DFT results

compound	space group	system	theory	result
In3GaTe2Se2	P3m1	neutral Ga vacancy (site 1 of 2), 48-atom cell, from the pure elements	MACE-MPA-0+D3(BJ) (machine-learned potential)	energy of formation 2.30 eV
KLaSSe	#160	-	DFT (r2SCAN)	E_f -2.16 eV atom⁻¹
K7NbAs4	#31	Ca_{K} (3-fold site), 1 of 14 replaced	r²SCAN+D3(BJ)-ATM	total spin moment per cell 1 Bohr magnetons; highest spin moment of any atom 0.185 Bohr magnetons
MgAg2Cu (100)	#119	d_slab = 3.9 Å	EAM (force field)	surface energy per unit area 0.83 J m⁻²